Calculations on Ge-Si bond breaking by H2O in the water-solvated Ge(GeH3)(SiH3)(OH)-SiH3 cluster model of SiGe (model with 3 extra explicit waters, reacting directly in pure water without forming an adduct) with LC-ωPBE-D3(BJ)/SMD//B3LYP-D4 (remark: this method missed its lab check; ωB97M-V's barriers for Ge and SiGe are far above those from measured etch rates) yield an activation free energy at 25 °C (largest rise from the reactants or any earlier minimum) of 175.9 kJ mol⁻¹ and a decadic logarithm of the Eyring–Polanyi rate per bond in s⁻¹ at 25 °C in neat water of -18.0. With ωB97M-V//ωB97X-D3(BJ), we obtain for gaseous MoCp2H2⁻ (anion of: bis(cyclopentadienyl)dihydridomolybdenum) (remark: the ion is at best metastable) a ground-state spin multiplicity (2S + 1) of 2.